Cl$_6$CsLi$_4$Rb in C2/m was studied in PBEsol, where its conduction-band effective mass equals 0.43 m0.